Computed values

When 6-atom In cluster on the clean buckled-dimer Si(100)-p(2×2) surface (most stable three-dimensional or standing geometry) is calculated with r²SCAN+rVV10, the minimum In–In distance within the cluster is 2.92 angstrom, the shortest bond length to surface Si is 2.61 angstrom, the Q_Bader of the cluster is 1.42 e, the net Hirshfeld spin moment of the cluster is 0.0 Bohr magnetons and the metal–support adhesion energy of the whole cluster, with the free cluster held in its adsorbed shape (positive if bound) is 9.50 eV.
We ran r²SCAN+rVV10 on a 5-atom In cluster on the bare GaAs(110) surface (most stable three-dimensional or standing geometry) and found that its minimum In–In distance within the cluster is 2.89 angstrom, its shortest bond length to surface Ga is 2.72 angstrom, its Q_Bader of the cluster is 1.28 e, its net Hirshfeld spin moment of the cluster is 0.5 Bohr magnetons and its metal–support adhesion energy of the whole cluster, with the free cluster held in its adsorbed shape (positive if bound) is 6.06 eV.
When In_6 cluster on monolayer MoTe2 (most stable three-dimensional or standing geometry) is calculated with r²SCAN+rVV10, the minimum In–In distance within the cluster is 2.88 angstrom, the shortest bond length to surface Te is 3.34 angstrom, the Q_Bader of the cluster is 0.39 e, the net Hirshfeld spin moment of the cluster is 0.0 Bohr magnetons and the metal–support adhesion energy of the whole cluster, with the free cluster held in its adsorbed shape (positive if bound) is 1.59 eV.